MgO [Fm-3m], B on Mg's site next to a vacancy of O, charge 0, spin 1/2, about Cs symmetry, nucleus: Mg with 5 O at 2.04 to 2.11 Å, 3.9 Å from the atom with the most spin by r2SCAN on HSE06 geometries → e²qQ/h for ²⁵Mg 1.84 MHz, N↑ − N↓ in the atom's Voronoi cell 0.123 electrons
GaAs, vacancy-arsenic pair (VGa–AsGa), total magnetic moment 2 μB for q = +1 and 1 μB for q = 0 by r2SCAN (remark: the same atoms are lower as another defect; the spin is unsure; depends on the cell's size; from an extrapolated curve; such barriers missed their lab check, and real ones can be far lower) → classical barrier for electron capture at charge state +1 (configuration-coordinate diagram) 2.16 eV
otherwise H-terminated 4H-SiC(0001) with bilayer steps, reaction CH3* + H* → CH2* + H2(g) (elimination from an adsorbed fragment; the group's H leaves with the other site's H) at two neighbouring atoms of a step's edge (C-CH3 and C-H), cell cross-section 2.62 nm² parallel to the surface by HSE06-D3(BJ)//r2SCAN+rVV10 with a ωB97M-V cluster correction (remark: not checked against measurements) → overall reaction energy, products separated 4.10 eV, energy change of reaction up to the adsorbed products 4.01 eV, energy needed to release the adsorbed product into the gas phase 0.09 eV
CuAl2 [I4/mcm, No. 140], vacancy-fluorine pair (v_{Cu}–F_{i}), in a hole beside the vacant site by LAK + defect scattering theory (remark: not checked against measurements; another form has nearly the same energy) → direction-averaged residual resistivity per atomic percent in the dilute limit 7.87 μΩ cm per at.%
Ta [Im-3m], dissolved Y by PBEsol on r2SCAN geometries (remark: the same calculation in r2SCAN missed its lab check on differences between solutes; may not be converged with the cell's size; this route is in doubt) → activation energy for vacancy-mediated diffusion at equilibrium, referenced to the most stable site 3.24 eV
Ni2Al3 [P-3m1], Cl trapped at a vacancy of Al, the lowest of the inequivalent Al sites, Cl next to 3 Al and 1 Ni, host Ni displaced off the lattice sites, including the vacancy's formation, Cl taken from HCl with release of H2, removed Al referred to the pure element by RPBE on rescaled r2SCAN geometries (remark: not checked against measurements) → solution energy E_sol excluding zero-point energy 3.52 eV, solution energy E_sol with r²SCAN ZPE 3.51 eV
gaseous S(OiPr)2, name: diisopropoxosulfur by binary-encounter-Bethe (BEB) theory on G0W0 levels//ωB97X-D3(BJ) (remark: not checked against measurements) → Maxwellian EII rate coefficient at kT_e = 2 eV 5.6e-16 m³/s, Maxwellian EII rate coefficient at kT_e = 3 eV 4.5e-15 m³/s, Maxwellian EII rate coefficient at kT_e = 5 eV 3e-14 m³/s, Maxwellian EII rate coefficient at kT_e = 10 eV 1.6e-13 m³/s
monoclinic ZrO2 [P21/c], F on O's site next to Ga on Zr's site, charge -1, spin 1/2, on the O site with 3 Zr at a mean 2.09 Å, about C1 symmetry, nucleus: O with 3 Zr at 2.10 to 2.20 Å and 1 Ga at 2.27 Å, 2.27 Å from the atom with the most spin by HSE06 (remark: this charge is never the stable one) → ¹⁷O A_iso -85.9 MHz, ¹⁷O dipolar hyperfine coupling T (A∥ = a_iso + 2T) -6.15 MHz, N↑ − N↓ in the atom's Voronoi cell 0.061 electrons, s-projected spin magnetization within the atom's PAW sphere 0.009 electrons, N_p↑ − N_p↓ in the atom's PAW sphere 0.029 electrons